Simulation summary

TaSi₂ (tantalum disilicide) in P6₂22, vanadium incorporated on the Si sublattice, element-rich limits at μ_i = μ_i(pure element) or where a vacancy formation energy reaches zero, other compounds neglected / DFT-r2SCAN (remark: not checked against measurements) / solution energy (Ta-rich, V from bulk V) 0.60 eV / solution energy (Si-rich, V from bulk V) 1.29 eV
TiSi (titanium monosilicide) in Pnma, Mn_{Si} / PBEsol on r2SCAN geometries (remark: not checked against measurements) / solution energy (against bulk Mn and bulk Si) 2.12 eV
AlTiN₂ in I4₁/amd, Ta_{Ti}, ordered alloy / RPBE on r2SCAN geometries (remark: not checked against measurements) / solution energy (against bulk Ta and bulk Ti) 1.59 eV
WC (tungsten carbide) in P6̄m2, Pt_{C} / PBEsol on r2SCAN geometries (remark: not checked against measurements) / solution energy (against bulk Pt and diamond) 8.24 eV
VN (vanadium nitride) in P6̄m2, Mo_{V}, element-rich limits at μ_i = μ_i(pure element) or where a vacancy formation energy reaches zero, other compounds neglected / optB86b-vdW on r2SCAN geometries (remark: not checked against measurements) / solution energy (V-rich, Mo from bulk Mo) 1.19 eV / solution energy (N-rich, Mo from bulk Mo) -1.54 eV
IrSi (iridium monosilicide) in Pnma, Pt_{Ir}, element-rich limits at μ_i = μ_i(pure element) or where a vacancy formation energy reaches zero, other compounds neglected / PBEsol on r2SCAN geometries (remark: not checked against measurements) / solution energy (Ir-rich, Pt from bulk Pt) -0.30 eV / solution energy (Si-rich, Pt from bulk Pt) -1.75 eV
Ti₂N (dititanium nitride) in P4₂/mnm, one I atom captured by the N monovacancy, I with 8 Ti and 3 N neighbours, host Ti off its lattice sites, vacancy formation included, I from HI releasing H₂, μ_N from elemental N / DFT-r2SCAN (remark: not checked against measurements) / solution energy (without zero-point energy) 10.22 eV / solution energy (with zero-point energy) 10.25 eV
Ti₂CN in I4₁/amd, Ga_{C}, ordered alloy / DFT-r2SCAN (remark: not checked against measurements) / solution energy (against bulk Ga and diamond) 5.27 eV
V₂AlC (vanadium aluminum carbide) in P6₃/mmc, Ta_{Al} / optB86b-vdW on r2SCAN geometries (remark: not checked against measurements) / solution energy (against bulk Ta and bulk Al) 0.99 eV
RuSi in Pm-3m, Li on Si's site, rich limits set by the pure elements or spontaneous vacancies, ignoring other compounds / PBEsol on r2SCAN geometries (remark: not checked against measurements; may not be converged with the cell's size) / solution energy (Ru-rich, Li from bulk Li) -1.34 eV / solution energy (Si-rich, Li from bulk Li) -0.42 eV
NbC (niobium carbide) in Fm3̄m, Si_{C}, element-rich limits at μ_i = μ_i(pure element) or where a vacancy formation energy reaches zero, other compounds neglected / DFT-r2SCAN (remark: not checked against measurements) / solution energy (Nb-rich, Si from bulk Si) 3.31 eV / solution energy (C-rich, Si from bulk Si) 3.37 eV
Mo₃Si (trimolybdenum silicide) in Pm3̄n, Pt_{Mo}, element-rich limits at μ_i = μ_i(pure element) or where a vacancy formation energy reaches zero, other compounds neglected / optB86b-vdW on r2SCAN geometries (remark: not checked against measurements) / solution energy (Mo-rich, Pt from bulk Pt) 1.24 eV / solution energy (Si-rich, Pt from bulk Pt) 0.84 eV